First-principles data

Within r2SCAN, NbPtSi in Pnma is found to have a formation energy of -0.86 eV atom⁻¹.